Calculated properties

Task: estimate the r2SCAN result for monoclinic HfNa2O3 in C2/c.
Answer: average nearest-neighbor distance at the 5-coordinate Hf site 2.043 Å